Simulation summary

Y2InGaO6 in P-3m1 / DFT (PBEsol) / lowest Γ-point phonon frequency excluding acoustic modes (imaginary reported as negative): -114.7 cm^-1
Sc2SeTe2 in R3m, rhombohedral / DFT-LDA / lowest Γ-point phonon frequency excluding acoustic modes (imaginary reported as negative): 61.43 cm^-1
InGaNAs in Pmm2, orthorhombic / MACE-MPA-0 (machine-learned potential) (remark: doubtful: it relaxed to a cell whose proportions differ from the given one's by over 8%) / lowest Γ-point phonon frequency excluding acoustic modes (imaginary reported as negative): 75.58 cm^-1
CoNiAl2 in P4/mmm, tetragonal, pressure: 12 GPa / r2SCAN meta-GGA / lowest Γ-point phonon frequency excluding acoustic modes (imaginary reported as negative): 213.4 cm^-1